DFT results

| crystal | symmetry | system | theory | result |
|---|---|---|---|---|
| 4H-SiC | P6$_3$mc | nearest-neighbor P$_\text{Si}$–C$_\text{i}$ pair, 4H polytype, charge 0, Cs symmetry, local vibrational mode: the highest of 4, mainly a stretch of C-C | r²SCAN | fraction of the mode's kinetic energy localized on the defect's C atom 0.61; fractional contribution to the mode kinetic energy from one C neighbor 1.40 Å from the defect's C 0.36; fraction of the mode's kinetic energy localized on the defect's P atom 0.02; angle between the c axis and the displacement of the defect C atom 58 degrees |
| alpha-quartz SiO2 | P3221 | N on O's site next to interstitial Li, charge +1, C1 symmetry, local vibrational mode: the only one, in a phonon gap | r²SCAN | fraction of the mode's kinetic energy on a nearby O atom 0.37; fraction of the mode's kinetic energy localized on the defect's N atom 0.31; fraction of the mode's kinetic energy on a Si atom 1.72 Å from the defect's N atom 0.11; fraction of the mode's kinetic energy on a Si atom 1.73 Å from the defect's N atom 0.04; angle between the c axis and the displacement of the defect N atom 54 degrees |